| Compound | Space group | Case | Theory | Remark | Result |
|---|---|---|---|---|---|
| In-Ga-Zn oxide (amorphous, 3:2:1 metal atomic ratio) | - | O atom (bonded to 3 In and 1 Ga at 1.85 to 2.52 Å), no defects, quench #5 | r2SCAN | such values missed their lab check; a learned potential made the glass | quadrupole coupling C_Q of ¹⁷O 3.05 MHz; field-gradient asymmetry η 0.49 |
| Hf_Si in the vicinity of the HfO2/Si(001) interface | - | 0.4 Å into a-HfO2 from interface 2 (lower Si(001)/a-HfO2 interface), site bonded to 2 O and 2 Si | r2SCAN | one site in one model; one charge is only metastable; the glass itself may hold the carrier; includes a wider rearrangement of the stack; the same calculation in HSE06 missed its lab check | transition level above valence band of Si (0/-1) 1.42 eV |
| amorphous InZnO_x (In/Zn = 1/2) | - | In atom (bonded to 5 O; to 6 O without the defect; 2.79 Å from the defect) at an O vacancy holding one H (charge -1; as H on metal; the missing O was bonded to 3 In and 2 Zn; nearest metals In at 1.8 Å, Zn at 2.1 Å, In at 2.3 Å, In at 2.8 Å and Zn at 2.9 Å) | r2SCAN | not checked against measurements; a learned potential made the glass; it may ionize in a larger cell; metals trap two of the electrons, and in HSE06 such forms are almost never as stable as charge +1; without the cell's charged background, about 0.2 eV higher per unit of positive charge; with the core hole its sign may differ | initial-state In 1s binding-energy shift (relative to its element's mean in the defect-free film) 0.31 eV; initial-state In 1s binding-energy shift (relative to the same atom without the defect) 0.15 eV |
| oxygen vacancy in amorphous In–W–O (In:W = 5:1) | - | average over sites | HISS | a learned potential made the glass; not checked against measurements; only 12 of 24 sites gave a value; in r2SCAN it would probably ionise first at most sites; a larger cell would probably lower r2SCAN's barrier at some sites | lowest single-hop barrier (charge 0, the vacancy moves) 1.69 eV |
| zirconium diffusion along the CSL heterointerface of Cu(111) and Ta-terminated TaN(0001) in the WC structure | - | 4:3 lattice match, 30° rotation, strains of -0.6% and -0.6% in TaN | RPBE | the same calculation in r2SCAN missed its lab check; an idealized interface | energy of the substitutional Zr above the most stable state of Zr there 0.00 eV; energy of the pair of substitutional Zr and a vacancy on Cu sites above the most stable state of Zr there 0.14 eV |
| structurally rearranged amorphous Si3N4 surface bearing NH2 and NH groups | - | one impact of a neutral 25 eV H atom, normal incidence (θ = 0°), target point 0.1 Å from the highest Si atom, passing 0.60 Å from H 0.7 Å above the top and 0.66 Å from N at top level, slab held at 0 K, depth below the uppermost host atom (negative values above it) | r²SCAN molecular dynamics | one trajectory, not a mean; a learned potential made the glass | distance from the projectile to its nearest atom (at 22.2 fs) 2.99 Å |
| H_i in a-In-La-O (In:La = 5:1) | - | average over sites | HSE06 | a learned potential made the glass; not checked against measurements; the RPA puts such levels lower in energy; some of its traps are shallow in r2SCAN, and may ionise in a larger cell | transition level below conduction band (+1/-1) -0.63 eV; transition level below conduction band (+1/-1, after any downhill hop at each charge) -0.64 eV |
| orthorhombic IrSi | No. 62 | free-standing wire, 1.05 nm across and running along [010],, 20-atom Ir10Si10 repeat unit, axial transport at 300 K, atomic-sphere projection | r2SCAN | magnetic here, unlike the bulk, perhaps spuriously; functionals differ widely on its moments; its moments gain little, and may vanish with more k-points | share of the ballistic conductance (on the undercoordinated atoms) 77.0 % |
| Hf0.5Zr0.5O2, tetragonal, S.G. P42/nmc, cation sites 12.5% Al and 6.25% Mo | - | no applied stress, one SQS realization with cell contents Hf13Zr13Al4Mo2O64 | r²SCAN+rVV10 | this method missed its lab check; the tetragonal cell is distorted, and is tetragonal only on average | mean static permittivity (at fixed strain) 29.3; lowest principal static permittivity (at fixed strain) 18.5; middle principal static permittivity (at fixed strain) 31.0; highest principal static permittivity (at fixed strain) 38.4 |
| amorphous Al2O3 on amorphous SiO2 | - | O atom (bonded to 3 Al at 1.78 to 1.80 Å; 2.3 Å from the defect's centre; 2.8 Å into the amorphous Al2O3 from the interface) at an O vacancy (charge +1; spin moment 1 μB; 2.6 Å into the amorphous Al2O3 from the interface) in a stack | r²SCAN ΔSCF on HSE06 geometries | atoms' shifts narrowly missed their lab check; one small model of the interface; the mean of any spin-split line; not converged with the cell's size | core-level O 1s binding-energy shift (relative to the mean line inside the amorphous Al2O3 without the defect) 1.32 eV |
| tetragonal IrO2 | No. 136 | P interstitial (P_i), ground-state interstitial configuration, 3 O nearest neighbours of P, Ir host atoms displaced from ideal positions, μ_P from P2 gas | r2SCAN | not checked against measurements | solution energy (without zero-point energy) 0.73 eV; solution energy (with zero-point energy) 0.82 eV |
| Mo((CH3)3CN)2Cl2 adsorbed on Mo(110) precovered with 14.3 Zn per nm² | - | 1.75 nm² of surface per periodic cell | r²SCAN+rVV10//rev-vdW-DF2 | the same calculation in rev-vdW-DF2 missed its lab check on clean surfaces; an adsorbed state may be short-lived | adsorption energy (negative if bound) -1.98 eV |
| [Co(NO3)(OH)(H2O)4]⁺ cation in water | - | octahedral, singlet, ligand bound by 1 O; ligand, in any protonation state: nitrate | ωB97M-V/SMD//B3LYP-D4 with no outer waters | a closed shell was kept, though an open one is lower | Wiberg bond order from Co to the ligand's O 0.36; Wiberg bond order from Co to hydroxide 0.60; lowest Wiberg bond order from Co to water 0.26; highest Wiberg bond order from Co to water 0.34 |
| cuprite Cu2O | - | Zn-H pair (Zn_Cu–H_i), in the q = 0 charge state | r2SCAN | - | Bader charge of O (one atom 2.1 Å from the defect's centre) -1.14 e; Bader charge of Cu (mean over 3 atoms 2.3 Å from the defect's centre) 0.57 e; Bader charge of O (one atom 2.5 Å from the defect's centre) -1.14 e; Bader charge of O (one atom 2.9 Å from the defect's centre) -1.10 e; Bader charge of O (mean over 2 atoms 3.0 Å from the defect's centre) -1.10 e; Bader charge of Cu (mean over 4 atoms 3.2 Å from the defect's centre) 0.55 e |
| corundum (Al2O3) | - | Ge-vacancy pair (GeAl–VO), spin state with total moment 1 μB for defect charge +2 and 0 μB for defect charge +1 | DD-r²SCAN | one charge is never the lowest (negative U); such values missed their lab check | relaxation energy (charge +2, from the geometry of charge +1) 2.06 eV; Huang Rhys factor (charge +2, from the geometry of charge +1) 49; effective phonon energy (charge +2, along the +2/+1 configuration coordinate) 37 meV; relaxation energy (charge +1, from the geometry of charge +2) 1.90 eV; Huang Rhys factor (charge +1, from the geometry of charge +2) 55; effective phonon energy (charge +1, along the +2/+1 configuration coordinate) 29 meV |
| tetragonal MoSi2 | No. 139 | native Mo interstitial (Mo_i) | PBEsol | not checked against measurements; its lowest form is Mo on Si's site plus Si interstitial; may not be converged with the cell's size | effective formation energy (stoichiometric crystal at 300 °C) 8.70 eV; binding energy (positive if they attract) (Mo on Si's site and Si interstitial) 1.46 eV |